DFT results

We ran r2SCAN+rVV10//rev-vdW-DF2 on CH3NC(CH3)(O)NCH2 adsorbed on Co(0001) (remark: the same calculation in rev-vdW-DF2 missed its lab check) and found that its E_form using CH4, NH3, H2O and H2 gases as references is 4.94 eV.

When an O atom (bonded to 1 Ga and 2 Zn; 3.11 Å from the defect) at an O vacancy holding one H (charge +1; as H on metal; the missing O was bonded to 1 Ga and 3 Zn; nearest metals Ga at 1.7 Å, Zn at 2.0 Å, Zn at 2.3 Å, Zn at 2.6 Å and Ga at 3.8 Å) in amorphous InGaZnO4 of low density (4.75 g/cm³) is calculated with DFT-r2SCAN (remark: such values missed their lab check; a learned potential made the glass), the ¹⁷O quadrupolar coupling constant C_Q is 3.73 MHz and the quadrupolar asymmetry parameter ηQ is 0.64.